DFT results

ordered Ga0.5Al0.5N (R-3m), under uniaxial strain of +2.4% in the [11-20] direction by PET-OMat-S (machine-learned potential) → cell volume per atom 9 Å³ per atom